Relaxed structures from a DFT study of interstitial O at the Ga core of the Frank partial of vacancy type in GaAs (F-43m)

They can include metastable forms and reference structures, such as a clean host or a free molecule. Learned potentials proposed many of the starting structures, and made any amorphous part.

The defect in the dipole's cell (As308Ga308O, charge +2), relaxed in r2SCAN:
617
Lattice="21.3215 -21.2769 -1.8854 20.0624 21.2769 1.9412 0 0 16.0337" pbc="T T T"
Ga 26.29 -11.036 0.04
Ga 28.542 -7.613 0.033
Ga 7.861 -6.635 0.025
As 7.91 -4.168 0.02
As 35.276 -3.724 0.042
Ga 10.272 -3.614 -0.037
Ga 3.353 -2.952 0.014
Ga 37.641 -2.847 0.04
Ga 26.404 -1.201 0.005
As 3.499 -0.468 0.028
As 19.115 -18.338 0.057
Ga 21.501 -17.577 0.072
As 21.589 -15.114 0.06
Ga 23.945 -14.336 0.056
Ga 16.967 -14.086 0.054
As 23.972 -11.872 0.056
As 17.01 -11.623 0.059
Ga 19.359 -10.941 0.063
Ga 12.433 -10.398 0.056
As 26.292 -8.576 0.058
As 19.385 -8.491 0.071
As 12.441 -7.943 0.078
Ga 21.711 -7.747 0.07
Ga 14.814 -7.388 0.057
As 33.055 -7.425 0.06
Ga 35.27 -6.253 0.051
As 21.722 -5.3 0.084
As 28.514 -5.197 0.073
As 14.839 -4.956 0.066
Ga 24.029 -4.532 0.084
Ga 17.188 -4.328 0.081
Ga 30.554 -3.875 0.088
As 24.132 -2.095 0.106
As 17.227 -1.908 0.109
Ga 19.54 -1.17 0.097
Ga 12.692 -0.594 0.1
Ga 14.958 2.111 0.228
As 12.602 1.737 0.872
Ga 31.973 1.086 1.837
Ga 9.471 7.577 1.798
As 32.197 3.554 1.904
As 7.361 6.189 1.943
As 14.098 7.651 1.92
As 9.532 10.039 1.893
As 16.31 11.027 1.945
Ga 11.68 11.352 1.931
As 18.638 14.324 1.942
Ga 20.976 15.108 1.95
As 21.047 17.567 1.94
Ga 27.459 -14.287 2.038
As 13.546 -11.327 2.05
Ga 29.683 -10.617 2.033
As 8.954 -7.56 2.037
As 4.503 -3.831 2.017
Ga 6.89 -3.162 2.022
Ga 34.056 -2.914 2.038
As 7.171 -0.649 2.016
As 34.1 -0.281 1.982
Ga 4.813 0.321 2.009
Ga 38.964 0.459 2.018
Ga 25.296 1.953 2.024
As 4.97 2.822 2.001
Ga 7.375 3.611 2.015
Ga 34.583 4.065 1.962
As 25.304 4.364 2.004
Ga 27.649 4.938 1.966
Ga 20.828 5.308 2.027
As 34.671 6.546 1.977
As 27.724 7.373 1.964
As 20.847 7.746 1.988
Ga 30.106 7.877 1.958
Ga 23.162 8.485 1.98
Ga 16.34 8.586 1.962
As 30.121 10.333 1.968
As 23.186 10.927 1.966
Ga 25.526 11.608 1.966
Ga 18.614 11.869 1.954
As 25.56 14.055 1.96
As 22.684 -18.405 2.083
Ga 17.952 -17.485 2.059
As 25.12 -15.145 2.064
As 18.072 -15.005 2.058
Ga 20.433 -14.275 2.066
As 20.484 -11.811 2.066
As 27.473 -11.783 2.054
Ga 22.821 -11.045 2.063
Ga 15.905 -10.713 2.062
As 22.843 -8.586 2.072
As 15.919 -8.262 2.072
As 29.755 -8.145 2.066
Ga 25.155 -7.77 2.071
Ga 18.271 -7.622 2.074
Ga 11.306 -6.958 2.053
Ga 31.871 -6.745 2.07
As 25.16 -5.316 2.094
As 18.288 -5.185 2.085
As 11.32 -4.475 2.066
Ga 20.604 -4.452 2.082
Ga 27.445 -4.447 2.116
As 31.847 -4.187 2.133
Ga 13.73 -4.112 2.071
As 20.674 -2.015 2.084
As 27.639 -1.997 2.13
As 13.694 -1.717 2.083
Ga 22.979 -1.243 2.089
Ga 16.071 -1.076 2.1
As 22.985 1.185 2.052
As 16.257 1.315 2.107
Ga 18.524 2.095 2.076
As 18.54 4.525 2.051
Ga 13.994 5.259 2.129
As 11.57 4.746 2.538
As 12.746 1.502 3.393
Ga 29.538 -1.274 3.487
As 10.852 6.879 3.667
As 30.621 0.779 3.844
Ga 31.134 4.496 3.947
Ga 12.905 8.265 3.902
As 12.905 10.694 3.917
Ga 15.137 11.77 3.948
As 15.154 14.248 3.934
Ga 17.47 15.131 3.943
As 17.513 17.6 3.927
Ga 19.879 18.403 3.938
As 19.978 20.879 3.926
Ga 12.438 -10.389 4.04
As 12.443 -7.933 4.035
As 33.096 -7.51 4.023
Ga 7.853 -6.63 4.042
Ga 35.284 -6.272 4.049
As 35.308 -3.739 4.018
Ga 3.353 -2.956 4.013
Ga 37.658 -2.846 4.039
As 3.504 -0.473 3.987
As 37.729 -0.35 4.018
Ga 1.167 0.399 3.977
Ga 35.388 0.526 3.989
As 26.375 1.131 4.035
Ga 15.039 2.115 4.038
As 8.554 2.616 4.043
As 35.633 3.062 3.977
Ga 3.751 3.653 3.986
As 28.732 4.163 3.997
As 21.918 4.454 4.037
Ga 24.228 5.194 4.029
As 31.212 6.955 3.964
Ga 33.584 7.489 3.985
As 24.273 7.625 3.984
As 17.44 7.782 3.987
Ga 26.615 8.276 3.959
Ga 19.736 8.591 3.992
As 26.64 10.712 3.963
As 19.748 11.038 3.966
Ga 29.015 11.257 3.973
Ga 22.073 11.802 3.967
As 22.118 14.257 3.957
Ga 24.47 14.974 3.965
As 19.115 -18.342 4.07
Ga 21.501 -17.582 4.087
As 21.586 -15.118 4.074
Ga 23.941 -14.341 4.072
Ga 16.957 -14.099 4.059
As 23.965 -11.875 4.071
As 17.004 -11.635 4.063
Ga 19.352 -10.95 4.07
Ga 26.28 -11.036 4.061
As 26.289 -8.572 4.081
As 19.375 -8.501 4.077
Ga 21.7 -7.758 4.075
Ga 28.524 -7.567 4.074
Ga 14.812 -7.37 4.082
As 21.697 -5.314 4.085
As 14.832 -4.932 4.098
Ga 23.995 -4.541 4.088
Ga 17.186 -4.325 4.091
As 7.896 -4.159 4.051
As 24.048 -2.107 4.107
As 17.238 -1.905 4.084
Ga 26.313 -1.261 4.125
Ga 19.555 -1.166 4.082
Ga 12.699 -0.783 4.141
Ga 8.243 0.116 4.141
As 19.564 1.265 4.106
Ga 21.867 2.019 4.064
As 15.171 4.508 4.093
Ga 17.433 5.35 4.051
As 28.524 -5.157 4.153
Ga 10.262 -3.638 4.172
Ga 30.701 -4.041 4.311
Ga 11.026 3.093 4.254
Ga 28.579 1.877 4.743
O 30.21 -2.292 4.848
As 10.346 -1.222 4.813
Ga 9.557 7.319 5.79
As 9.597 9.868 5.844
Ga 31.99 0.94 5.925
As 32.183 3.462 5.936
As 7.347 6.146 5.904
As 13.996 7.523 5.943
Ga 11.694 11.278 5.911
As 21.045 17.561 5.945
Ga 29.713 -10.687 5.975
As 29.772 -8.219 6.043
As 8.968 -7.568 6.043
As 4.467 -3.847 6.027
Ga 34.142 -2.983 6.044
As 34.144 -0.341 5.978
Ga 4.664 0.341 6.018
Ga 38.972 0.454 6.029
As 4.953 2.822 5.99
Ga 7.374 3.6 6.014
Ga 34.556 4.043 5.978
As 25.343 4.341 6.015
Ga 27.675 5.062 6.003
Ga 20.811 5.295 6.041
As 34.661 6.527 5.991
As 27.71 7.462 5.986
As 20.857 7.737 5.992
Ga 30.11 7.888 5.971
Ga 16.251 8.517 5.98
Ga 23.169 8.486 5.986
As 30.128 10.343 5.978
As 23.186 10.926 5.972
As 16.283 10.979 5.96
Ga 25.53 11.591 5.972
Ga 18.591 11.846 5.967
As 25.558 14.042 5.971
As 18.628 14.308 5.952
Ga 20.969 15.1 5.957
As 22.695 -18.406 6.096
Ga 17.941 -17.494 6.067
As 25.138 -15.15 6.073
As 18.06 -15.014 6.067
Ga 20.42 -14.284 6.075
Ga 27.493 -14.316 6.052
As 20.471 -11.821 6.076
As 27.487 -11.811 6.051
As 13.532 -11.316 6.057
Ga 22.805 -11.056 6.074
Ga 15.899 -10.733 6.068
As 22.819 -8.601 6.082
As 15.917 -8.286 6.075
Ga 25.124 -7.788 6.082
Ga 18.266 -7.632 6.083
Ga 11.354 -7.088 6.066
Ga 31.962 -6.968 6.077
As 25.09 -5.346 6.099
As 18.281 -5.196 6.093
As 11.404 -4.661 6.079
Ga 20.598 -4.461 6.093
Ga 27.324 -4.418 6.138
Ga 13.74 -4.007 6.104
Ga 6.832 -3.162 6.052
As 20.64 -2.026 6.102
As 13.849 -1.564 6.147
Ga 22.95 -1.259 6.124
Ga 16.198 -1.033 6.102
As 6.922 -0.633 6.077
As 22.948 1.17 6.068
As 16.055 1.371 6.144
Ga 25.235 1.906 6.05
Ga 18.388 2.109 6.091
As 18.509 4.536 6.074
Ga 13.9 5.074 6.081
As 32.11 -4.514 6.175
As 27.416 -1.994 6.189
As 12.106 3.435 6.389
Ga 29.8 -1.882 6.796
Ga 28.654 1.758 7.215
As 10.377 -1.185 7.342
As 30.55 0.32 7.786
Ga 31.133 4.481 7.937
As 10.704 6.863 7.85
Ga 12.831 8.198 7.94
As 12.872 10.659 7.942
As 15.146 14.239 7.946
As 17.512 17.601 7.939
Ga 19.883 18.404 7.948
As 20.002 20.881 7.936
Ga 7.859 -6.634 8.042
As 7.91 -4.167 8.036
Ga 30.582 -3.835 7.981
Ga 10.272 -3.614 7.98
Ga 3.352 -2.953 8.032
As 3.499 -0.469 8.046
As 37.722 -0.356 8.031
Ga 8.329 0.211 7.959
Ga 1.164 0.399 8.017
Ga 35.37 0.503 7.997
As 26.421 1.155 8.04
As 8.584 2.824 8.042
As 35.624 3.039 7.981
Ga 3.77 3.651 7.995
As 28.75 4.075 7.96
As 21.922 4.453 8.041
Ga 24.228 5.194 8.002
As 31.207 6.942 7.969
Ga 33.574 7.492 7.991
As 24.268 7.626 7.995
As 17.448 7.78 7.982
Ga 26.609 8.282 8.003
Ga 19.741 8.587 7.986
As 26.634 10.714 7.988
As 19.748 11.033 7.972
Ga 29.009 11.253 7.982
Ga 15.109 11.753 7.955
Ga 22.071 11.797 7.974
As 22.109 14.25 7.965
Ga 24.456 14.963 7.969
Ga 17.466 15.13 7.952
As 19.111 -18.343 8.075
Ga 21.497 -17.581 8.09
As 21.585 -15.119 8.078
Ga 23.942 -14.34 8.074
Ga 16.942 -14.113 8.07
As 23.969 -11.877 8.073
As 16.994 -11.645 8.075
Ga 19.344 -10.958 8.08
Ga 26.288 -11.04 8.059
Ga 12.43 -10.403 8.073
As 26.29 -8.582 8.073
As 19.369 -8.506 8.088
As 12.439 -7.947 8.095
Ga 21.693 -7.76 8.088
Ga 28.533 -7.594 8.054
As 33.111 -7.527 8.112
Ga 14.812 -7.392 8.074
Ga 35.29 -6.276 8.069
As 21.69 -5.314 8.102
As 28.524 -5.184 8.093
As 14.838 -4.959 8.082
Ga 23.987 -4.53 8.11
Ga 17.187 -4.33 8.099
As 35.318 -3.745 8.074
Ga 37.663 -2.852 8.065
As 17.227 -1.91 8.124
Ga 19.54 -1.172 8.114
Ga 12.695 -0.595 8.116
As 19.565 1.259 8.067
Ga 21.864 2.017 8.069
As 15.114 4.52 8.125
Ga 17.39 5.35 8.084
As 24.044 -2.096 8.15
Ga 26.308 -1.223 8.173
Ga 14.957 2.116 8.244
Ga 10.725 4.357 8.163
As 12.602 1.736 8.892
Ga 31.856 0.907 9.847
Ga 9.473 7.56 9.816
As 32.145 3.422 9.926
As 14.094 7.654 9.947
As 9.534 10.015 9.912
Ga 29.685 -10.62 10.044
As 31.849 -4.222 10.038
As 4.503 -3.831 10.035
Ga 6.89 -3.162 10.039
Ga 34.05 -2.938 10.041
As 7.172 -0.65 10.033
As 34.078 -0.32 9.992
Ga 4.812 0.319 10.027
Ga 38.957 0.454 10.037
Ga 25.304 1.961 10.041
As 4.97 2.82 10.018
Ga 7.375 3.607 10.032
Ga 34.53 4.008 9.977
As 25.304 4.369 10.025
Ga 27.659 4.914 9.978
Ga 20.827 5.307 10.043
As 7.36 6.182 9.961
As 34.643 6.502 9.993
As 27.725 7.355 9.98
As 20.843 7.745 10.004
Ga 30.105 7.866 9.977
Ga 23.158 8.486 9.996
Ga 16.338 8.584 9.98
As 30.119 10.325 9.986
As 23.184 10.928 9.982
As 16.308 11.025 9.965
Ga 11.703 11.278 9.969
Ga 25.523 11.611 9.982
Ga 18.612 11.869 9.972
As 25.558 14.057 9.976
As 18.637 14.324 9.961
Ga 20.975 15.108 9.968
As 21.046 17.566 9.96
As 22.684 -18.406 10.1
Ga 17.941 -17.493 10.073
As 25.12 -15.147 10.081
As 18.063 -15.014 10.074
Ga 20.425 -14.282 10.081
Ga 27.459 -14.289 10.055
As 20.476 -11.819 10.083
As 27.474 -11.786 10.069
As 13.54 -11.341 10.066
Ga 22.813 -11.052 10.078
Ga 15.898 -10.723 10.078
As 22.833 -8.595 10.087
As 15.913 -8.271 10.089
As 29.758 -8.155 10.069
Ga 25.142 -7.775 10.079
As 8.954 -7.559 10.052
Ga 18.265 -7.629 10.093
Ga 11.306 -6.958 10.069
Ga 31.873 -6.751 10.05
As 25.136 -5.328 10.097
As 18.279 -5.191 10.106
As 11.32 -4.475 10.082
Ga 20.595 -4.457 10.107
Ga 27.393 -4.399 10.103
Ga 13.731 -4.114 10.088
As 20.642 -2.019 10.121
As 27.62 -1.979 10.141
As 13.696 -1.718 10.1
Ga 22.938 -1.247 10.134
Ga 16.073 -1.075 10.118
As 22.988 1.183 10.075
As 16.257 1.317 10.123
Ga 18.525 2.094 10.093
As 18.538 4.524 10.067
Ga 13.995 5.261 10.149
As 11.572 4.741 10.557
As 12.747 1.499 11.412
Ga 29.56 -1.682 11.729
As 10.853 6.875 11.691
As 30.528 0.515 11.904
Ga 12.907 8.255 11.941
As 19.974 20.877 11.945
As 35.275 -3.735 12.049
Ga 3.354 -2.956 12.032
As 3.504 -0.473 12.004
As 37.714 -0.354 12.035
Ga 1.166 0.398 11.993
Ga 35.366 0.513 11.995
As 35.62 3.045 11.99
Ga 3.751 3.652 12.002
As 28.73 4.114 12.008
Ga 31.125 4.452 11.95
Ga 24.225 5.199 12.045
As 31.207 6.922 11.975
Ga 33.574 7.472 11.998
As 24.27 7.629 12
As 17.438 7.782 12.005
Ga 26.614 8.275 11.966
Ga 19.734 8.592 12.008
As 12.911 10.682 11.974
As 26.639 10.712 11.975
As 19.746 11.038 11.984
Ga 29.014 11.259 11.986
Ga 15.139 11.766 11.973
Ga 22.072 11.802 11.984
As 15.157 14.244 11.966
As 22.117 14.257 11.975
Ga 24.469 14.975 11.982
Ga 17.472 15.129 11.967
As 17.516 17.597 11.958
Ga 19.88 18.401 11.962
As 19.114 -18.342 12.082
Ga 21.5 -17.583 12.102
As 21.584 -15.119 12.089
Ga 23.94 -14.342 12.088
Ga 16.951 -14.106 12.075
As 23.962 -11.877 12.086
As 17.001 -11.64 12.08
Ga 19.35 -10.953 12.087
Ga 26.276 -11.038 12.074
Ga 12.438 -10.39 12.054
As 26.283 -8.578 12.086
As 19.375 -8.503 12.095
As 12.442 -7.934 12.05
Ga 21.701 -7.759 12.093
Ga 28.516 -7.578 12.069
Ga 14.812 -7.371 12.099
As 33.061 -7.445 12.056
Ga 7.853 -6.629 12.057
Ga 35.271 -6.26 12.07
As 21.702 -5.315 12.106
As 28.507 -5.181 12.105
As 14.831 -4.933 12.117
Ga 24.002 -4.542 12.101
Ga 17.185 -4.327 12.112
As 7.896 -4.159 12.068
Ga 30.55 -3.842 12.09
Ga 37.637 -2.85 12.061
As 24.049 -2.11 12.141
As 17.229 -1.906 12.109
Ga 26.314 -1.264 12.061
Ga 19.541 -1.165 12.115
As 26.37 1.128 12.059
As 19.563 1.267 12.125
Ga 21.867 2.021 12.079
Ga 15.04 2.115 12.055
As 8.555 2.615 12.061
As 15.17 4.509 12.113
As 21.916 4.457 12.055
Ga 17.432 5.35 12.068
Ga 10.263 -3.638 12.188
Ga 12.7 -0.785 12.158
Ga 8.243 0.116 12.159
Ga 11.026 3.09 12.273
Ga 28.601 1.811 12.733
As 10.346 -1.222 12.83
Ga 9.555 7.33 13.81
Ga 31.955 0.89 13.9
As 32.165 3.426 13.949
As 7.348 6.15 13.922
As 9.598 9.883 13.862
Ga 11.68 11.326 13.946
Ga 29.716 -10.665 13.989
As 29.774 -8.186 14.046
As 4.469 -3.848 14.044
As 34.137 -0.328 14.007
Ga 4.665 0.342 14.035
Ga 38.967 0.453 14.041
As 4.953 2.823 14.007
Ga 7.374 3.602 14.032
Ga 34.541 4.026 13.991
As 25.343 4.347 14.03
Ga 27.676 5.063 13.996
As 34.653 6.515 14.006
As 14 7.518 13.976
As 27.711 7.463 13.99
As 20.857 7.739 14.008
Ga 30.11 7.888 13.973
Ga 16.253 8.517 14.002
Ga 23.169 8.488 14.003
As 30.128 10.343 13.988
As 23.187 10.928 13.989
As 16.286 10.979 13.985
Ga 25.53 11.591 13.986
Ga 18.593 11.846 13.987
As 25.558 14.042 13.987
As 18.629 14.307 13.975
Ga 20.969 15.099 13.976
As 21.046 17.561 13.967
As 22.696 -18.404 14.111
Ga 17.95 -17.485 14.081
As 25.139 -15.146 14.089
As 18.067 -15.005 14.083
Ga 20.428 -14.275 14.09
Ga 27.494 -14.308 14.069
As 20.48 -11.811 14.092
As 27.489 -11.801 14.065
As 13.538 -11.306 14.072
Ga 22.815 -11.042 14.089
Ga 15.905 -10.726 14.084
As 22.839 -8.584 14.097
As 15.922 -8.28 14.092
Ga 25.149 -7.763 14.09
As 8.968 -7.568 14.058
Ga 18.271 -7.627 14.1
Ga 11.355 -7.088 14.082
Ga 31.89 -6.777 14.066
As 25.146 -5.311 14.106
As 18.289 -5.192 14.112
As 11.403 -4.661 14.096
Ga 20.608 -4.458 14.113
Ga 27.402 -4.38 14.107
As 31.888 -4.257 14.09
Ga 13.739 -4.008 14.122
Ga 6.833 -3.162 14.07
Ga 34.076 -2.944 14.055
As 20.648 -2.023 14.128
As 27.709 -1.951 14.077
Ga 22.961 -1.256 14.142
Ga 16.192 -1.033 14.124
As 6.922 -0.633 14.094
As 22.946 1.172 14.088
Ga 25.23 1.915 14.056
Ga 18.386 2.112 14.108
As 18.509 4.538 14.092
Ga 13.902 5.071 14.106
Ga 20.81 5.298 14.058
As 13.845 -1.564 14.167
As 16.053 1.37 14.161
As 12.102 3.439 14.41
Ga 28.632 1.842 15.208
As 10.375 -1.185 15.359
Ga 29.642 -1.687 15.712
As 30.578 0.521 15.913
Ga 31.139 4.514 15.931
As 10.702 6.875 15.869
As 37.724 -0.351 16.047
Ga 8.328 0.212 15.976
Ga 1.165 0.401 16.032
Ga 35.384 0.524 16.018
As 26.433 1.177 16.049
As 35.633 3.056 15.998
Ga 3.771 3.654 16.011
As 28.751 4.132 15.977
Ga 24.228 5.197 16.017
As 31.213 6.967 15.977
Ga 33.583 7.504 16.003
As 24.269 7.628 16.011
As 17.452 7.78 16.001
Ga 12.826 8.216 15.961
Ga 26.61 8.282 16.012
Ga 19.745 8.587 16.004
As 12.864 10.683 15.963
As 26.636 10.714 16.001
As 19.752 11.033 15.99
Ga 29.01 11.254 15.995
Ga 15.106 11.763 15.975
Ga 22.074 11.797 15.992
As 15.135 14.249 15.967
As 22.111 14.25 15.983
Ga 24.459 14.962 15.987
Ga 17.459 15.13 15.971
As 17.501 17.602 15.957
Ga 19.877 18.405 15.965
As 19.999 20.882 15.951
As 19.562 1.261 16.083
Ga 21.86 2.022 16.083
As 8.584 2.827 16.06
As 15.119 4.514 16.144
As 21.921 4.456 16.057
Ga 17.392 5.351 16.102
Ga 10.722 4.368 16.18
